Simulation summary

## Ag2CO3 (space group C2/m, #12), same cell size and shape as Na2CO3
PBE results
hole eff. mass (directional harmonic avg.): 1.732 m_0

## ScPO4 (space group I-4, #82)
LDA results
remark: doubtful
hole eff. mass (directional harmonic avg.): 1.941 m_0

## Ge7C5 (space group R3, #146)
MS2 results
hole eff. mass (directional harmonic avg.): 0.301 m_0

## NbTaLi2O6 (space group R-3, #148), biaxially strained by +2.4% in the (0001) plane
PBE results
hole eff. mass (directional harmonic avg.): 1.865 m_0